Computed values

Task: estimate the PBEsol+DMFT result for RuAsSe in P21/c, No. 14.
Answer: largest lasting magnetic moment of any d shell in the paramagnetic regime 0.000 μ_B and largest instantaneous d-electron local moment 1.433 μ_B